Computed values

Q: What does r2SCAN+rVV10 give for the reaction Br* + H* → HBr(g) (recombinative desorption) at two bonded surface atoms (Si-Br and Si-H) on otherwise H-passivated Si(110) surface (1.25 nm² supercell)?
A: The zero-point correction to ΔE$_{rxn}$, to the separated products is -0.09 eV.

Q: What does r2SCAN+rVV10 give for the reaction SiCl2(g) → SiCl2* (addition to dangling bonds; the Si atom bridges the two sites) at the two atoms of one dimer (bare Ge and bare Ge) on otherwise hydrogen-covered silicon (001)-(2×1) surface (2.36 nm² supercell)?
A: The ΔE$_{ZPE}$ of the product state, referenced to the separated reactants is 0.07 eV.